First-principles data

Ge at the Mo/TiN coincidence phase boundary, (110) plane of Mo against the N-terminated (111) plane of TiN, one solute atom per 0.98 nm², matched at 14:13 surface cells, rotated by 0.8°, TiN strained by 0.2% and -2.7%; DFT-r2SCAN (remark: not checked against measurements; an idealized interface, with no sites tried inside the TiN; the fracture surfaces are metastable); free-surface segregation energy from a substitutional site in bulk Mo (negative if bound) (solute on the TiN fracture surface): -1.85 eV
solute Y at a Σ = 3 (110) twist boundary in BCC Mo, one solute atom per 0.84 nm²; DFT-r2SCAN (remark: not checked against measurements); free-surface segregation energy from a substitutional site in bulk Mo (negative if bound) (solute at its most stable site on either fracture surface): -2.71 eV